Simulation summary

trigonal Zr<sub>2</sub>C (No. 164) | r2SCAN+rVV10 | atomic volume 17.4 Å³/atom
tetragonal AlBe<sub>6</sub>Cd<sub>8</sub>LiTe<sub>16</sub> (No. 81), antimony-for-tellurium substitution | the study of a defect (r2SCAN+rVV10, against HSE06's band edges, with one trapped carrier's self-interaction removed) | ΔE<sub>f</sub> of the defect at midgap under optimal growth conditions for its formation 0.62 eV
cubic VTaCs<sub>2</sub>N<sub>4</sub> (No. 216) | r²SCAN | formation enthalpy -1.03 eV atom⁻¹
MgZnAlO2(BO3) (P2/m), (010) surface | r²SCAN | E<sub>vac</sub> − E<sub>VBM</sub> 6.10 eV
Y4N3 (R-3m) | r2SCAN+rVV10 | atomic volume 17.2 Å³/atom
BaCa₅YBi₂AlO₆ (Cmcm, orthorhombic) | r²SCAN | formation enthalpy -2.67 eV atom⁻¹
hexagonal SnNiLi(11-20) surface (No. 194) | RPBE | hydrogen adsorption energy calculated with the RPBE functional -0.34 eV
orthorhombic BaSiN<sub>2</sub> (No. 64) | r2SCAN+rVV10 | shear modulus 42 GPa | Young's modulus E 111 GPa
LiAlNb2Se4Cl3 (R3) | optB86b-vdW | formation enthalpy -1.28 eV atom⁻¹
trigonal Zn<sub>3</sub>AgCa<sub>2</sub>As<sub>4</sub> (No. 164), neutral calcium vacancy, under calcium-rich conditions | r²SCAN | energy of formation 4.56 eV
cubic Cu<sub>6</sub>MnTa (No. 225) | r²SCAN | max. atomic moment 4.03 μB | saturation magnetisation μ_0M_s 0.26 T | modulus of the electron spin polarization P(E<sub>F</sub>) 71 % | ferromagnetic stabilization energy relative to the lowest competing magnetic order 8 meV per magnetic atom
tetragonal MgLa<sub>2</sub>Si<sub>2</sub> (No. 127) | r²SCAN | atomic volume 25.5 Å³/atom